First-principles data

Compound; Space group; System; Theory; Result
orthorhombic CuNi; Cmmm; at 3 GPa; PBE; mean magnitude of the group velocity on the Fermi surface 3.267 10⁵ m/s
In6PtGe2O9; Fm-3m; +1.5% biaxial strain in the (001) plane; PBE; "density ρ 7.196 g/cm3; mean nearest-neighbour (NN) spacing 2.056 Å; minimum distance from O to its nearest neighbors 1.785 Å; maximum first-shell O–neighbour separation r_max 2.663 Å; out-of-plane strain ε⊥ for the (001) orientation -1.664 %"
orthorhombic AlB7N8; Amm2; -; rev-vdW-DF2; heat of formation -1.18 eV/atom
HfCrFe2; P4/mmm; -3.6% uniaxial strain along [001]; PET-MAD-S 1.6 (machine-learned potential); "strain-induced change in total energy 14.62 meV/atom; longitudinal stress in uniaxial tension (+) or compression (−) -9.149 GPa"
monoclinic Ag3LaO12V4; C2/m; -; r²SCAN; calculated gap between occupied and unoccupied bands at the sampled k-points (may overestimate the band gap, reported as 0 below 0.1 eV) 0.00 eV
orthorhombic CN3Nb4; Cmmm; +3% shear deformation between [001] and [100]; vdW-DF; "mean density of states in a window of roughly ±0.2 eV centred on EF 0.433 states/eV per atom; strain-induced change in total energy 6.077 meV/atom; τ_shear 5.697 GPa"
tetragonal As2In6P3Sb; P-4m2; at 6 GPa; PBEsol; "cell length a 4.160 Å; unit-cell parameter c 17.59 Å; density ρ 5.748 g/cm3; mean nearest-neighbour (NN) spacing 2.521 Å; minimum distance from P to its nearest neighbors 2.496 Å; maximum first-shell P–neighbour separation r_max 2.497 Å"
tetragonal In6LaSc; P4/mmm; -; SevenNet-l3i5 (machine-learned potential); heat of formation -0.42 eV/atom
WSSe; P-6m2; -; PBE+D3(BJ); incompressibility 62 GPa
tetragonal BaO6SrZr2; P4/mmm; under biaxial strain of +1.2% in the (001) plane; PBEsol; "strain-induced change in total energy 4.330 meV/atom; direction-averaged in-plane stress σip (positive for tension) 4.190 GPa"
AlBP2; C2/m; at 4 GPa; optB88-vdW; mean density of states in a window of roughly ±0.2 eV centred on EF 0.250 states/eV per atom
monoclinic MoReTe8W2; Pm; -; PBE+D3(BJ); heat of formation -0.10 eV/atom